Computed values

monoclinic Al3SbS4Se2 (No. 8) was studied in SevenNet-0 (machine-learned potential) (remark: without LO-TO splitting), where its ω_max(Γ) equals 434 cm-1.